[B3LYP-D4/C-PCM with no outer waters] aqueous [Ce(CH4N2O)(H2O)7]³⁺, dodecahedral, doublet, ligand bound by 1 carbonyl O; ligand, in any protonation state: urea: highest ν_harm = 3837 cm-1
[RPBE//rev-vdW-DF2] SiBr₂I* → SiBr₂* + I* on Si-terminated HfSi(210) (b < c < a) (remark: not checked against measurements): reaction energy with each species adsorbed separately = -0.25 eV
[HSE06] tetragonal O₃PbTi (P4mm, no. 99), Mo substituting for Pb: closest molybdenum–oxygen distance, charge state +1 = 1.97 angstrom, magnitude of the Mo displacement from its lattice site for defect charge +1 = 0.58 angstrom
[RPBE on r²SCAN geometries] Al₃Ni₂ (P3̄m1, no. 164), solute Sn atoms, chemical potentials bounded by the elemental phases or spontaneous vacancy formation, competing compounds not considered (remark: the same calculation in r2SCAN missed its lab check; this route is in doubt): equilibrium activation energy for diffusion by the Ni vacancy mechanism, relative to its most stable site (Ni-rich limit) = 6.35 eV, Ni-rich equilibrium activation enthalpy of diffusion via V_Al, with its most stable site as the zero of energy = 2.38 eV, Al-rich equilibrium activation enthalpy of diffusion via V_Ni, with its most stable site as the zero of energy = 2.39 eV, equilibrium activation energy for diffusion by the Al vacancy mechanism, relative to its most stable site (Al-rich limit) = 3.38 eV